First-principles data

1. IrBr2I2 (Cmmm): vdW-DF-cx mean density of states in a window of roughly ±0.2 eV centred on E_F 0.975 states/eV per atom
2. Mo2GaC MAX phase (P63/mmc), +0.75% uniaxial strain along [11-20]: TM mean density of states in a window of roughly ±0.2 eV centred on E_F 0.570 states/eV per atom, ΔE vs. the undeformed cell 0.590 meV per atom, uniaxial stress (tension positive) 1.712 GPa
3. cubic perovskite strontium ferrate(IV): LDA mean density of states in a window of roughly ±0.2 eV centred on E_F 0.241 states/eV per atom, spin polarisation in the vicinity of the Fermi level -34.09 %, maximum site-projected spin moment 2.583 μB [lab value: ordered moment 2.7 μB (cubic perovskite, for Fe, spiral order, near-stoichiometric oxygen)]
4. Hf6SnBi2 (P-62m), +3% uniaxial strain along [0001]: TM mean density of states in a window of roughly ±0.2 eV centred on E_F 0.376 states/eV per atom
5. RuCo3Cu (R3m): r2SCAN mean density of states in a window of roughly ±0.2 eV centred on E_F 0.818 states/eV per atom, spin polarisation in the vicinity of the Fermi level -31.31 %, maximum site-projected spin moment 1.915 μB
6. VBr2Cl (Ama2): rVV10 mean density of states in a window of roughly ±0.2 eV centred on E_F 0.696 states/eV per atom, spin polarisation in the vicinity of the Fermi level 98.89 %, maximum site-projected spin moment 1.815 μB
7. Mn2Ir (C2/m), at 3 GPa: r2SCAN mean density of states in a window of roughly ±0.2 eV centred on E_F 0.950 states/eV per atom
8. Ti3SSe3Te2 (P3m1): HSE06+D3(BJ) mean density of states in a window of roughly ±0.2 eV centred on E_F 0.206 states/eV per atom
9. PdLi4 (Immm): PBEsol mean density of states in a window of roughly ±0.2 eV centred on E_F 0.342 states/eV per atom, Hill-averaged shear modulus G_H 12.48 GPa, Hill-averaged Young's modulus 32.87 GPa, Hill-averaged Poisson ratio 0.317, longitudinal wave velocity of the polycrystalline aggregate 4.049 km s⁻¹, polycrystalline shear wave velocity 2.097 km s⁻¹
10. TiMn2Se6 (P-3m1): rev-vdW-DF2 mean density of states in a window of roughly ±0.2 eV centred on E_F 0.501 states/eV per atom, spin polarisation in the vicinity of the Fermi level -25.86 %, maximum site-projected spin moment 2.810 μB, magnetocrystalline anisotropy energy (positive for an easy axis) 0.185 meV per atom, volumetric magnetocrystalline anisotropy K_mc (positive for easy axis, negative for easy plane) 1.454 MJ/m³, M_orb for the most magnetic atomic species 0.032 μB
11. UFe2Si2 (I4/mmm), +2.25% biaxial strain in the (001) plane, other dimensions held: PBEsol+SOC mean density of states in a window of roughly ±0.2 eV centred on E_F 1.157 states/eV per atom, maximum site-projected spin moment 0.697 μB, maximum absolute local orbital moment 0.928 μB
12. Y4PtAl3 (Pmm2), -3% biaxial strain in the (010) plane: r2SCAN mean density of states in a window of roughly ±0.2 eV centred on E_F 0.727 states/eV per atom, ΔE vs. the undeformed cell 16.78 meV per atom, mean biaxial stress (tension positive) -3.976 GPa
13. ordered W0.6Mo0.4N (Cm), -1% biaxial strain in the (001) plane: r2SCAN mean density of states in a window of roughly ±0.2 eV centred on E_F 0.509 states/eV per atom, ΔE vs. the undeformed cell 4.327 meV per atom, mean biaxial stress (tension positive) -6.731 GPa
14. YFeGa (P4/nmm), +2% biaxial strain in the (110) plane, other dimensions held: r2SCAN mean density of states in a window of roughly ±0.2 eV centred on E_F 0.572 states/eV per atom, ΔE vs. the undeformed cell 8.456 meV per atom, mean biaxial stress (tension positive) 3.640 GPa
15. ordered Hf0.5Zr1.5MoSi2 (Amm2), -2% biaxial strain in the (001) plane: PBEsol (remark: doubtful: the average over energy may be far from the value at the Fermi level itself, and can even change the other way) mean density of states in a window of roughly ±0.2 eV centred on E_F 0.335 states/eV per atom
16. cubic perovskite samarium nickelate, started as Pm-3m: PBEsol mean density of states in a window of roughly ±0.2 eV centred on E_F 1.386 states/eV per atom, spin polarisation in the vicinity of the Fermi level 87.04 %, maximum site-projected spin moment 5.100 μB
17. W3Sn (Pm-3n): OFR2 mean density of states in a window of roughly ±0.2 eV centred on E_F 0.500 states/eV per atom
18. MoNi5 (P-62m): LDA (VWN) mean density of states in a window of roughly ±0.2 eV centred on E_F 1.156 states/eV per atom
19. ordered Hf0.5Zr1.5NiGeSi (Cm), -4.5% biaxial strain in the (010) plane: LDA (remark: doubtful: the average over energy may be far from the value at the Fermi level itself, and can even change the other way) mean density of states in a window of roughly ±0.2 eV centred on E_F 0.466 states/eV per atom
20. Hf2MoPt (P4/mmm): PBEsol+SOC mean density of states in a window of roughly ±0.2 eV centred on E_F 0.708 states/eV per atom, ⟨v_F⟩ 3.922 10⁵ m/s
21. VIrRhCo (Pmmm), at 2 GPa: r2SCAN mean density of states in a window of roughly ±0.2 eV centred on E_F 0.525 states/eV per atom, ⟨v_F⟩ 4.484 10⁵ m/s
22. HfNb9 (P4/mmm): MS-B86bl mean density of states in a window of roughly ±0.2 eV centred on E_F 1.562 states/eV per atom
23. Cr6IrRh (Pm-3): PBEsol mean density of states in a window of roughly ±0.2 eV centred on E_F 1.523 states/eV per atom
24. AlSi4Mo5 (P4/mmm): LDA mean density of states in a window of roughly ±0.2 eV centred on E_F 1.132 states/eV per atom